DFT results

Formula & System & Method & r_In-C of the bond to be broken, before breaking [Å] \\
\hline
otherwise adsorbate-free InSb(110) surface & reaction CH3* → CH3(g) (desorption of a radical) at a surface In atom, a neighbouring Sb bears nothing, 1.80 nm² cell & r²SCAN+rVV10 & 2.17 \\